Computed values

reaction MoO<sub>2</sub>I<sub>2</sub>(g) + e⁻ → MoO<sub>2</sub>I⁺(g) + I(g) + 2e⁻ by B2GP-PLYP-D3(BJ)//ωB97X-D3(BJ) (remark: not checked against measurements) → thermochemical reaction threshold ΔE(0 K) 11.86 eV
gas-phase dissociative electron attachment e⁻ + PtCp(OH) → PtCp + OH⁻ by PBE0-D3(BJ)//ωB97X-D3(BJ) (remark: not checked against measurements) → thermochemical reaction threshold ΔE(0 K) 2.11 eV
the gas-phase ion-pair formation e⁻ + ZnFCl → ZnF⁺ + Cl⁻ + e⁻ by PBE0-D3(BJ)//ωB97X-D3(BJ) (remark: not checked against measurements) → thermochemical reaction threshold ΔE(0 K) 10.29 eV
reaction CCl<sub>2</sub>Br(g) + e⁻ → CClBr⁺(g) + Cl(g) + 2e⁻ by PBE0-D3(BJ)//ωB97X-D3(BJ) (remark: not checked against measurements) → thermochemical reaction threshold ΔE(0 K) 11.93 eV
the gas-phase dissociative ionization e⁻ + Bi(SH)2 → Bi(SH) + SH⁺ + 2 e⁻ by CCSD(T)//ωB97X-D3(BJ) (remark: not checked against measurements) → thermochemical reaction threshold ΔE(0 K) 12.24 eV
gas-phase dissociative ionization e⁻ + HfCl2(NMe2)2 → HfCl(NMe2)2⁺ + Cl + 2 e⁻ by r²SCAN-D4//ωB97X-D3(BJ) (remark: not checked against measurements) → thermochemical reaction threshold ΔE(0 K) 11.45 eV
the gas-phase dissociative ionization e⁻ + Hf(NMe2)(OH)2 → Hf(NMe2)(OH)⁺ + OH + 2 e⁻ by B2GP-PLYP-D3(BJ)//ωB97X-D3(BJ) (remark: not checked against measurements) → thermochemical reaction threshold ΔE(0 K) 11.51 eV
gas-phase ion-pair formation e⁻ + SnMeI3 → SnI3⁻ + CH3⁺ + e⁻ by r²SCAN-D4//ωB97X-D3(BJ) (remark: not checked against measurements) → thermochemical reaction threshold ΔE(0 K) 8.69 eV
gas-phase negative ion formation via e⁻ + SiHFCl → SiHCl⁻ + F by CCSD(T)//ωB97X-D3(BJ) (remark: not checked against measurements) → thermochemical reaction threshold ΔE(0 K) 3.97 eV
gas-phase dissociative ionization e⁻ + SnCl3(StBu) → SnCl2(StBu)⁺ + Cl + 2 e⁻ by r²SCAN-D4//ωB97X-D3(BJ) (remark: not checked against measurements) → thermochemical reaction threshold ΔE(0 K) 11.13 eV
the gas-phase dissociative electron attachment e⁻ + LaCl2I → LaClI + Cl⁻ by B2GP-PLYP-D3(BJ)//ωB97X-D3(BJ) (remark: not checked against measurements) → thermochemical reaction threshold ΔE(0 K) 1.66 eV
gas-phase dissociative electron attachment e⁻ + GeMe3(SiH3) → GeMe2(SiH3) + CH3⁻ by r²SCAN-D4//ωB97X-D3(BJ) (remark: not checked against measurements) → thermochemical reaction threshold ΔE(0 K) 3.15 eV